DFT results

| Crystal | System | Functional | Remark | Bader charge of the reacting O atom at the transition state [e] | Bader charge of the reacting Zr atom at the transition state [e] | Bader charge of the reacting Br atom at the transition state [e] | Bader charge of the reacting H atom at the transition state [e] |
|---|---|---|---|---|---|---|---|
| fluorinated monoclinic ZrO2(-111), with 18.0 F per nm² | etch step HBr(g) → Br (on 1 Zr) + H (on 1 O), with the surface's Zr-F and Zr-F formed, and O-Zr and Zr-F parted (HBr splitting its H-Br bond, starting over Zr and O), 1.33 nm² cell | r²SCAN+rVV10 | the saddle covers only a later part of the step; the surface is metastable, as it has a lower form; charges from the smooth valence density | -1.29 | 2.72 | -0.41 | 0.46 |